With r²SCAN, we obtain for an O atom (bonded to 1 In, 1 Ga and 2 Zn; 3.29 Å from the defect) at an O vacancy (charge 0; the missing O was bonded to 1 Ga and 2 Zn; nearest metals Ga at 1.4 Å, Zn at 1.6 Å, Zn at 2.4 Å, Zn at 3.2 Å and In at 3.5 Å) in low-density a-InGaZnO4 model with ρ = 5.24 g·cm⁻³ (remark: not checked against measurements; a learned potential made the glass; with the core hole its sign may differ) an initial-state contribution to the O 1s binding energy shift from the average over O atoms in the defect-free film of 0.26 eV and an initial-state chemical shift of the O 1s XPS binding energy from the same atom's defect-free value of -0.04 eV.